Calculated properties

Rh8 Y3 Zn1 (#160)
functional: r2SCAN meta-GGA
color coordinate L*: 85
a*: -1
colour coordinate b*: 7
colour coordinate C* (CIELAB): 7

Ca2 I6 Sr1 (#12)
functional: r²SCAN with spin–orbit coupling
valence-band spin-splitting energy: 0.00 meV
linear-in-k valence-band spin-splitting parameter: 0.00 eV Å
energy separation of the spin-split conduction bands: 0.00 meV
conduction-band spin-splitting constant α: 0.00 eV Å

La2 Mg4 Pd1 Ru1 (#38)
functional: r2SCAN meta-GGA
stiffness coefficient c44: 22.6 GPa
stiffness coefficient c55: 27.8 GPa
stiffness coefficient c66: 41.5 GPa

Pd1 Pt4 V3 (#47)
functional: r2SCAN meta-GGA
maximum ρλ over the transport axes: 21.4 ×10⁻¹⁶ Ω m²

Ba2 Br1 Sn1 (#12)
functional: r²SCAN+rVV10
Im ε_inter at ħω = 3 eV: 6.9
Im ε_inter at ħω = 5 eV: 3.6

Ag1 Ga2 Zn4 (#1)
functional: r2SCAN meta-GGA
n(Ag 4d) per atom summed over filled states: 9.8
band center ε_4d − EF of occupied Ag states: -5.43 eV
n(Zn 3d) per atom summed over filled states: 10
band center ε_3d − EF of occupied Zn states: -7.87 eV
n(Ga 4s) per atom summed over filled states: 1.5
band center ε_4s − EF of occupied Ga states: -6.37 eV

Rh1 Ta1 Ti3 (#12)
functional: r2SCAN meta-GGA
bare intraband plasma frequency ħω_p: 3.64 eV
smallest principal Drude plasma energy ħω_p: 2.46 eV
first (lowest) plasmon energy: 16.75 eV
plasmonic quality factor −ε1/ε2 at 633 nm: 0.19
solar absorptivity of the opaque material: 38 %
VLT (10 nm film): 20 %

CoC8O4F4·4H2O (#2)
functional: r²SCAN+U+rVV10
shear modulus: 15.6 GPa
E: 39.8 GPa
Poisson ratio (ν): 0.28
volumetric mass density: 2.27 g cm⁻³
bulk modulus under hydrostatic loading: 22.8 GPa
universal anisotropy index (5G_V/GR + KV/KR − 6): 3.8

Cu1 O5 Se1 (#14)
functional: r2SCAN meta-GGA
electron effective mass along a direction 9° from [101]: 3.7 m_e
electron effective mass along a direction 6° from [10−1]: 7.0 m_e
electron effective mass along b: 7.9 m_e

Fe1 Ga2 Pd8 (#12)
functional: r2SCAN meta-GGA
Js: 0.28 T
spin polarization at the Fermi level: -30 %

Al4 Fe1 Sc1 (#51)
functional: r2SCAN meta-GGA
distance between the nearest iron and aluminum atoms: 2.30 Å
distance between the nearest scandium and iron atoms: 2.71 Å

Au1 In12 La4 (#229)
functional: r2SCAN meta-GGA
plasma frequency: 3.53 eV
rms band velocity at the Fermi level: 5.34 ×10⁵ m/s
bulk resistivity × electron mean free path: 23.4 ×10⁻¹⁶ Ω m²

Ir1 Ni1 Sc1 Zn1 (#47), 193Ir Mössbauer spectroscopy
functional: r2SCAN meta-GGA
Ir Mössbauer isomer shift with respect to iridium metal: 0.53 mm/s

SrAg2O2 (I41/amd)
functional: r²SCAN shifted to the HSE06 gap
zero-frequency electronic refractive index: 2.26
electronic dielectric constant: 5.12
real part of the complex refractive index at 589 nm: 2.39
static electronic birefringence: 0.037
Δn at 589 nm: 0.076
direct optical absorption onset E_onset at 1 μm⁻¹: 3.23 eV

VSb3Se8 (R-3m)
functional: r²SCAN+rVV10
volume dependence of the magnetic moment, ∂ln m/∂ln V: 0.12
bulk modulus under hydrostatic loading: 26.4 GPa

Ti4NbN (C2/c)
functional: r2SCAN meta-GGA
V/N: 15.2 Å^3/atom

ordered Cd0.5Zn0.5S (#31)
functional: r2SCAN meta-GGA
bulk-to-shear modulus ratio: 2.80
speed of longitudinal sound waves: 4.71 km s⁻¹
vt: 2.32 km s⁻¹
average acoustic velocity: 2.60 km s⁻¹
ΘD: 275 K
lower limit of lattice thermal conductivity: 0.66 W/mK

C16H10BrF3N2O (#2)
functional: HSE06 hybrid DFT
calculated VBM–CBM gap: 4.15 eV

ZrZn12 (I4/mmm)
functional: r2SCAN meta-GGA
color coordinate L*: 81
a*: -1
colour coordinate b*: -5
colour coordinate C* (CIELAB): 5

Ag1 As1 O3 (#15)
functional: r2SCAN meta-GGA
calculated VBM–CBM gap: 1.09 eV

Ni1 Pt1 (#59)
functional: r2SCAN meta-GGA
Im ε_inter at ħω = 3 eV: 12
Im ε_inter at ħω = 5 eV: 5.2

TaCuGaAl (Pmmm)
functional: r2SCAN meta-GGA
average imaginary part of the interband relative permittivity (800–2500 nm): 13

Au3 Ba2 Mg1 Zn4 (#115)
functional: r2SCAN meta-GGA
ε1 at 633 nm: -13
imaginary dielectric function ε2(633 nm): 15

Ga2 Te2 Y7 (#44)
functional: r2SCAN meta-GGA
Y 4d partial density of states at the Fermi level per eV per Y atom: 0.60
Ga 4s partial density of states at the Fermi level per eV per Ga atom: 0.014
Ga 4p partial density of states at the Fermi level per eV per Ga atom: 0.20
Te 5s partial density of states at the Fermi level per eV per Te atom: 0.005
Te 5p partial density of states at the Fermi level per eV per Te atom: 0.046

In1 Mg1 Si1 (#11)
functional: r2SCAN meta-GGA
V/N: 22.0 Å^3/atom

Ba1 Mn3 O24 Sr7 Ti5 (#8)
functional: r²SCAN+U
stiffness coefficient c46: -1.2 GPa

Se1 Sn1 Te2 Y4 (#10)
functional: r²SCAN+rVV10
stiffness coefficient c44: 57.2 GPa
stiffness coefficient c55: 57.3 GPa
stiffness coefficient c66: 42.0 GPa
stiffness coefficient c15: -23.7 GPa
stiffness coefficient c25: 22.6 GPa
stiffness coefficient c35: 0.1 GPa

Br6 Fr2 K1 La1 (#225)
functional: r²SCAN+rVV10
V/N: 42.5 Å^3/atom

Ag1 Ba1 Mg2 Zn1 (#107)
functional: r2SCAN meta-GGA
principal component of the electric field gradient at the barium site: 1.13 ×10²¹ V/m²
quadrupole asymmetry parameter for barium: 0.00
magnitude of the Ba quadrupole coupling constant: 6.46 MHz
frequency of the uppermost Ba NQR line: 3.23 MHz
principal component of the electric field gradient at the magnesium site: -0.14 ×10²¹ V/m²
quadrupole asymmetry parameter for magnesium: 0.57

Ge1 In1 Se1 (#166)
functional: r²SCAN+rVV10
magnitude of the Ge quadrupole coupling constant: 4.81 MHz
frequency of the uppermost Ge NQR line: 0.801 MHz
principal component of the electric field gradient at the selenium site: -7.76 ×10²¹ V/m²
quadrupole asymmetry parameter for selenium: 0.00

Bi2 Cr1 O6 Sc1 (#14)
functional: r²SCAN+U
mean Bader effective charge QB of Bi: 1.93 e
mean Bader effective charge QB of Sc: 2.08 e
mean Bader effective charge QB of Cr: 1.88 e
mean Bader effective charge QB of O: -1.30 e

Ba2 Cu5 F14 (#15)
functional: r2SCAN meta-GGA
stiffness coefficient c11: 92.1 GPa
stiffness coefficient c12: 60.9 GPa
stiffness coefficient c13: 30.0 GPa
stiffness coefficient c22: 118 GPa
stiffness coefficient c23: 50.0 GPa
stiffness coefficient c33: 87.8 GPa